DFT results

| crystal | space group | system | method | result | experimental value |
|---|---|---|---|---|---|
| GeC | Cmmm | - | r2SCAN | density 4.339 g/cm³; mean distance to the nearest neighbour 1.656 Å; lattice constant a 3.999 Å; lattice constant b 9.900 Å; lattice constant c 3.273 Å; mean distance from Ge to its 2 nearest neighbours 1.964 Å | - |
| C15 LaOs2 | #227 | - | PBEsol | density 15.35 g/cm³; mean distance to the nearest neighbour 2.864 Å; lattice constant a 7.660 Å; mean distance from La to its 16 nearest neighbours 3.211 Å | a = 7.737 Å (C15) |
| Cr6CuPt | Pm-3 | 1 + 1 superlattice | PBEsol | density 10.04 g/cm³; mean distance to the nearest neighbour 2.236 Å; lattice constant a 4.552 Å; mean distance from Pt to its 12 nearest neighbours 2.578 Å; mean distance from Cu to its 12 nearest neighbours 2.514 Å | - |
| BaLaCuSe3 | #11 | - | HSE06 | density 5.426 g/cm³; mean distance to the nearest neighbour 2.792 Å; lattice constant a 9.097 Å; lattice constant b 4.277 Å; lattice constant c 9.294 Å; β of the conventional cell 102.6 ° | - |
| MoAs2 | #194 | - | r2SCAN | density 7.115 g/cm³; mean distance to the nearest neighbour 2.448 Å; lattice constant a 3.492 Å; lattice constant c 10.86 Å; mean distance from Mo to its 6 nearest neighbours 2.518 Å | - |
| TlAgS | #129 | - | HSE06 | density 7.725 g/cm³; mean distance to the nearest neighbour 2.849 Å; lattice constant a 4.208 Å; lattice constant c 8.360 Å; mean distance from S to its 4 nearest neighbours 2.685 Å | - |
| La2Y2GePTe2 | #35 | periodic 2/2 multilayer | r2SCAN | density 5.764 g/cm³; mean distance to the nearest neighbour 3.024 Å; lattice constant a 8.715 Å; lattice constant b 12.34 Å; lattice constant c 8.727 Å; mean distance from La to its 6 nearest neighbours 3.129 Å | - |
| YScN2 | #129 | periodic 2/2 multilayer | r2SCAN | density 5.101 g/cm³; mean distance to the nearest neighbour 2.256 Å; lattice constant a 3.350 Å; lattice constant c 9.393 Å; mean distance from Sc to its 6 nearest neighbours 2.328 Å; mean distance from Y to its 6 nearest neighbours 2.396 Å | - |